Calculated properties

r2SCAN run on YCu6In6 [Immm] finished: ρλ product = 17.1 10⁻¹⁶ Ω m², best-axis resistivity scaling figure of merit ρ0 × λ = 13.4 10⁻¹⁶ Ω m², resistivity × electron MFP, worst axis = 20.3 10⁻¹⁶ Ω m², degree of current spin polarization (negative when minority-spin dominated) = 0.00 %
r2SCAN run on orthorhombic Cu5Sn2 [Cmcm, no. 63] finished: ρλ product = 9.0 10⁻¹⁶ Ω m², best-axis resistivity scaling figure of merit ρ0 × λ = 8.2 10⁻¹⁶ Ω m², resistivity × electron MFP, worst axis = 11.1 10⁻¹⁶ Ω m², degree of current spin polarization (negative when minority-spin dominated) = 0.00 %
PBEsol run on tetragonal Ba2NbO4 [I4/mmm, no. 139] finished: ρλ product = 21.9 10⁻¹⁶ Ω m², best-axis resistivity scaling figure of merit ρ0 × λ = 20.6 10⁻¹⁶ Ω m², resistivity × electron MFP, worst axis = 25.3 10⁻¹⁶ Ω m², degree of current spin polarization (negative when minority-spin dominated) = 0.00 %
r2SCAN run on rhombohedral Li2Ca2Cu15 [R-3m, no. 166] finished: ρλ product = 12.6 10⁻¹⁶ Ω m², best-axis resistivity scaling figure of merit ρ0 × λ = 10.8 10⁻¹⁶ Ω m², resistivity × electron MFP, worst axis = 13.7 10⁻¹⁶ Ω m², degree of current spin polarization (negative when minority-spin dominated) = 0.00 %
r2SCAN run on Hf2V2C3 [C2/m] finished: ρλ product = 18.5 10⁻¹⁶ Ω m², best-axis resistivity scaling figure of merit ρ0 × λ = 14.5 10⁻¹⁶ Ω m², resistivity × electron MFP, worst axis = 32.0 10⁻¹⁶ Ω m², degree of current spin polarization (negative when minority-spin dominated) = 0.00 %
r2SCAN run on tetragonal Mn3FeCo4 [P4/mmm, no. 123] finished: ρλ product = 12.4 10⁻¹⁶ Ω m², best-axis resistivity scaling figure of merit ρ0 × λ = 11.8 10⁻¹⁶ Ω m², resistivity × electron MFP, worst axis = 14.0 10⁻¹⁶ Ω m², degree of current spin polarization (negative when minority-spin dominated) = 85 %
r2SCAN run on layered perovskite Sr2RuO4 [I4/mmm, no. 139] finished: ρλ product = 33.0 10⁻¹⁶ Ω m², best-axis resistivity scaling figure of merit ρ0 × λ = 22.5 10⁻¹⁶ Ω m², resistivity × electron MFP, worst axis = 475.8 10⁻¹⁶ Ω m², degree of current spin polarization (negative when minority-spin dominated) = -100 %
r2SCAN run on tetragonal MnFeAl2 [P4/mmm, no. 123] finished: ρλ product = 16.9 10⁻¹⁶ Ω m², best-axis resistivity scaling figure of merit ρ0 × λ = 16.7 10⁻¹⁶ Ω m², resistivity × electron MFP, worst axis = 17.0 10⁻¹⁶ Ω m², degree of current spin polarization (negative when minority-spin dominated) = 0.00 %
r2SCAN run on Y4AsTe3 [Cmmm] finished: ρλ product = 27.5 10⁻¹⁶ Ω m², best-axis resistivity scaling figure of merit ρ0 × λ = 24.7 10⁻¹⁶ Ω m², resistivity × electron MFP, worst axis = 33.4 10⁻¹⁶ Ω m², degree of current spin polarization (negative when minority-spin dominated) = 0.00 %
r2SCAN run on Pd4ZnAl3 [R3] finished: ρλ product = 10.9 10⁻¹⁶ Ω m², best-axis resistivity scaling figure of merit ρ0 × λ = 10.8 10⁻¹⁶ Ω m², resistivity × electron MFP, worst axis = 11.2 10⁻¹⁶ Ω m², degree of current spin polarization (negative when minority-spin dominated) = 0.00 %
r2SCAN run on tetragonal Zr3S [P4_2/n, no. 86] finished: ρλ product = 37.5 10⁻¹⁶ Ω m², best-axis resistivity scaling figure of merit ρ0 × λ = 34.8 10⁻¹⁶ Ω m², resistivity × electron MFP, worst axis = 39.0 10⁻¹⁶ Ω m², degree of current spin polarization (negative when minority-spin dominated) = 0.00 %
r2SCAN run on Nb6PdGa [Pm-3] finished: ρλ product = 11.9 10⁻¹⁶ Ω m², best-axis resistivity scaling figure of merit ρ0 × λ = 11.9 10⁻¹⁶ Ω m², resistivity × electron MFP, worst axis = 11.9 10⁻¹⁶ Ω m², degree of current spin polarization (negative when minority-spin dominated) = -11 %
r2SCAN run on tetragonal TaV2W2Si10 [I4/mmm, no. 139] finished: ρλ product = 21.3 10⁻¹⁶ Ω m², best-axis resistivity scaling figure of merit ρ0 × λ = 15.9 10⁻¹⁶ Ω m², resistivity × electron MFP, worst axis = 65.8 10⁻¹⁶ Ω m², degree of current spin polarization (negative when minority-spin dominated) = 0.00 %
r2SCAN run on tetragonal HoMn2Ge2 [I4/mmm, no. 139] finished: ρλ product = 36.3 10⁻¹⁶ Ω m², best-axis resistivity scaling figure of merit ρ0 × λ = 34.6 10⁻¹⁶ Ω m², resistivity × electron MFP, worst axis = 37.1 10⁻¹⁶ Ω m², degree of current spin polarization (negative when minority-spin dominated) = 0.00 %
r2SCAN run on ZrNbN [P4/nmm] finished: ρλ product = 12.6 10⁻¹⁶ Ω m², best-axis resistivity scaling figure of merit ρ0 × λ = 11.1 10⁻¹⁶ Ω m², resistivity × electron MFP, worst axis = 17.1 10⁻¹⁶ Ω m², degree of current spin polarization (negative when minority-spin dominated) = 0.00 %
r2SCAN run on rhombohedral Sr4Te3 [R-3m, no. 166] finished: ρλ product = 134.8 10⁻¹⁶ Ω m², best-axis resistivity scaling figure of merit ρ0 × λ = 99.9 10⁻¹⁶ Ω m², resistivity × electron MFP, worst axis = 443.9 10⁻¹⁶ Ω m², degree of current spin polarization (negative when minority-spin dominated) = 0.00 %
r2SCAN run on tetragonal Pd2InAl [P4/mmm, no. 123] finished: ρλ product = 9.7 10⁻¹⁶ Ω m², best-axis resistivity scaling figure of merit ρ0 × λ = 8.9 10⁻¹⁶ Ω m², resistivity × electron MFP, worst axis = 12.0 10⁻¹⁶ Ω m², degree of current spin polarization (negative when minority-spin dominated) = 0.00 %
r2SCAN run on Sc2SnSb [Cmcm] finished: ρλ product = 32.6 10⁻¹⁶ Ω m², best-axis resistivity scaling figure of merit ρ0 × λ = 18.0 10⁻¹⁶ Ω m², resistivity × electron MFP, worst axis = 63.0 10⁻¹⁶ Ω m², degree of current spin polarization (negative when minority-spin dominated) = 0.00 %
r2SCAN run on tetragonal Nb3Te2 [I4/mmm, no. 139] finished: ρλ product = 18.1 10⁻¹⁶ Ω m², best-axis resistivity scaling figure of merit ρ0 × λ = 12.7 10⁻¹⁶ Ω m², resistivity × electron MFP, worst axis = 127.9 10⁻¹⁶ Ω m², degree of current spin polarization (negative when minority-spin dominated) = 0.00 %
r²SCAN+rVV10 run on tetragonal WNi8 [I4/mmm, no. 139] finished: ρλ product = 9.5 10⁻¹⁶ Ω m², best-axis resistivity scaling figure of merit ρ0 × λ = 8.2 10⁻¹⁶ Ω m², resistivity × electron MFP, worst axis = 10.3 10⁻¹⁶ Ω m², degree of current spin polarization (negative when minority-spin dominated) = 2 %
r²SCAN+rVV10 run on orthorhombic Ag3TeSe4 [Cmmm, no. 65] finished: ρλ product = 16.1 10⁻¹⁶ Ω m², best-axis resistivity scaling figure of merit ρ0 × λ = 15.7 10⁻¹⁶ Ω m², resistivity × electron MFP, worst axis = 16.7 10⁻¹⁶ Ω m², degree of current spin polarization (negative when minority-spin dominated) = 0.00 %
r2SCAN run on Ba2Ta5O9 [P4/mmm] finished: ρλ product = 31.3 10⁻¹⁶ Ω m², best-axis resistivity scaling figure of merit ρ0 × λ = 21.6 10⁻¹⁶ Ω m², resistivity × electron MFP, worst axis = 279.4 10⁻¹⁶ Ω m², degree of current spin polarization (negative when minority-spin dominated) = 0.00 %
r2SCAN run on hexagonal InHf3N2 [P6_3/mmc, no. 194] finished: ρλ product = 21.8 10⁻¹⁶ Ω m², best-axis resistivity scaling figure of merit ρ0 × λ = 20.5 10⁻¹⁶ Ω m², resistivity × electron MFP, worst axis = 25.0 10⁻¹⁶ Ω m², degree of current spin polarization (negative when minority-spin dominated) = 0.00 %
r2SCAN run on NiCoO3 [R-3] finished: ρλ product = 31.2 10⁻¹⁶ Ω m², best-axis resistivity scaling figure of merit ρ0 × λ = 29.4 10⁻¹⁶ Ω m², resistivity × electron MFP, worst axis = 35.6 10⁻¹⁶ Ω m², degree of current spin polarization (negative when minority-spin dominated) = 100 %